Calculated properties

IrPt3 (I4/mmm) / WC / DOS within ~0.2 eV of E_F 1.584 states/eV per atom / average band velocity magnitude at E_F 3.499 10⁵ m/s
tetragonal ZrNiCuSi2 (I-4m2) / SOGGA / DOS within ~0.2 eV of E_F 0.277 states/eV per atom / isotropic shear modulus μ (Hill approximation) 93.80 GPa / modulus of elasticity (Hill average) 239.4 GPa / elastic tensor component C11 268.2 GPa / elastic tensor component C12 116.2 GPa / elastic tensor component C13 136.2 GPa
tetragonal ScZr2Al (P4/mmm) / LDA (VWN) / DOS within ~0.2 eV of E_F 1.269 states/eV per atom / average band velocity magnitude at E_F 2.262 10⁵ m/s
tetragonal Au3ZnGa2 (P4/mmm) / DFT-HSE06 / DOS within ~0.2 eV of E_F 0.244 states/eV per atom
tetragonal RhZn2In (I-4m2) / vdW-DF2 / DOS within ~0.2 eV of E_F 0.361 states/eV per atom / average band velocity magnitude at E_F 6.078 10⁵ m/s
hexagonal LaGaGe (P6/mmm) / BLYP / DOS within ~0.2 eV of E_F 0.318 states/eV per atom
orthorhombic TiMoCu2 (Imm2), on the lattice of TiMoAl2 / BEEF-vdW / DOS within ~0.2 eV of E_F 1.239 states/eV per atom / average band velocity magnitude at E_F 1.743 10⁵ m/s
tetragonal MgCu2SbS4 (I-42m) / DFT-r2SCAN / DOS within ~0.2 eV of E_F 0.406 states/eV per atom
V3W5 (Im-3m), -0.75% biaxial strain in the (110) plane / DFT-PBEsol / DOS within ~0.2 eV of E_F 0.531 states/eV per atom / energy relative to the unstrained structure 2.362 meV/atom / mean biaxial stress (tension positive) -3.378 GPa
rhombohedral BaPdAlIn (R3m) / DFT-r2SCAN / DOS within ~0.2 eV of E_F 0.720 states/eV per atom / average band velocity magnitude at E_F 4.060 10⁵ m/s
MgCuAl (I4mm) / SCAN / DOS within ~0.2 eV of E_F 0.293 states/eV per atom / average band velocity magnitude at E_F 10.10 10⁵ m/s
cubic Cd6Si2N (Fm-3m) / DFT-r2SCAN / DOS within ~0.2 eV of E_F 0.331 states/eV per atom
HfCuAl (Immm) / DFT-PBEsol / DOS within ~0.2 eV of E_F 0.701 states/eV per atom / ħω_p (directional average) 4.367 eV / directionally averaged resistivity–mean free path product 11.08 10⁻¹⁶ Ω m²
rhombohedral Ga4PBi3 (R3m) / EV93 / DOS within ~0.2 eV of E_F 0.088 states/eV per atom
Nb5Ni (P4/mmm) / DFT (LDA) / DOS within ~0.2 eV of E_F 1.147 states/eV per atom
monoclinic TaPtSe3Te (Cm), -1.2% biaxial strain in the (100) plane / HSE06+D3(BJ) / DOS within ~0.2 eV of E_F 0.399 states/eV per atom / energy relative to the unstrained structure 3.077 meV/atom / mean biaxial stress (tension positive) -1.870 GPa
cubic AlLa (Pm-3m), on the lattice of MgLa / HISS / DOS within ~0.2 eV of E_F 0.334 states/eV per atom / average band velocity magnitude at E_F 5.897 10⁵ m/s
trigonal LaZn2Ge2 (P-3m1) / r2SCAN+SOC / DOS within ~0.2 eV of E_F 0.462 states/eV per atom
monoclinic NbWMoC3 (Cm) / BEEF-vdW / DOS within ~0.2 eV of E_F 0.493 states/eV per atom
orthorhombic NbMo5PtIr (Pmm2) / MN15-L / DOS within ~0.2 eV of E_F 1.141 states/eV per atom
orthorhombic LuCoZn (Imma) / DFT-HSE06 / DOS within ~0.2 eV of E_F 0.368 states/eV per atom / isotropic shear modulus μ (Hill approximation) 31.39 GPa / modulus of elasticity (Hill average) 85.70 GPa / Hill-averaged Poisson ratio 0.365 / polycrystalline longitudinal elastic wave velocity v_l 3.779 km/s / transverse acoustic velocity v_T in polycrystalline form 1.741 km/s
La2CuSi (Pmmm), on the lattice of La2AgSi / DFT-HSE06 / DOS within ~0.2 eV of E_F 0.552 states/eV per atom / average band velocity magnitude at E_F 4.207 10⁵ m/s
Zn2Cu3Ge (R-3m), on the lattice of Mg2Cu3Ge / DFT-r2SCAN / DOS within ~0.2 eV of E_F 0.279 states/eV per atom / ħω_p (directional average) 6.333 eV / ħω_p,ab 6.306 eV / free-carrier plasma energy in the c direction 6.387 eV / directionally averaged resistivity–mean free path product 11.93 10⁻¹⁶ Ω m² / ab-plane ρ × λ 12.21 10⁻¹⁶ Ω m²
TaTiVN3 (P-6) / DFT-PBEsol / DOS within ~0.2 eV of E_F 0.256 states/eV per atom / isotropic shear modulus μ (Hill approximation) 165.8 GPa / modulus of elasticity (Hill average) 418.4 GPa / elastic tensor component C11 507.6 GPa / elastic tensor component C12 220.8 GPa / elastic tensor component C13 130.6 GPa
TaIrNi (Imm2) / DFT (LDA) / DOS within ~0.2 eV of E_F 0.576 states/eV per atom / average band velocity magnitude at E_F 3.314 10⁵ m/s
tetragonal W2B (I4/mcm) / SCAN+rVV10 / DOS within ~0.2 eV of E_F 0.518 states/eV per atom
orthorhombic In4NSb3 (Pmm2) / DFT-PBEsol / DOS within ~0.2 eV of E_F 0.143 states/eV per atom
cubic AuCu4Ag (F-43m) / r2SCAN+SOC / DOS within ~0.2 eV of E_F 0.312 states/eV per atom
VCu2 (Immm), on the lattice of VNi2 / PBEsol+SOC / DOS within ~0.2 eV of E_F 0.812 states/eV per atom
tetragonal PdNiGe (P4/nmm) / DFT-r2SCAN / DOS within ~0.2 eV of E_F 0.153 states/eV per atom
Ti2MoNi (Fm-3m) / DFT-PBEsol / DOS within ~0.2 eV of E_F 0.532 states/eV per atom / average band velocity magnitude at E_F 3.456 10⁵ m/s / ħω_p (directional average) 3.702 eV / directionally averaged resistivity–mean free path product 14.21 10⁻¹⁶ Ω m²
rock-salt ScS (Fm-3m) / DFT-PBEsol / DOS within ~0.2 eV of E_F 0.506 states/eV per atom / average band velocity magnitude at E_F 7.541 10⁵ m/s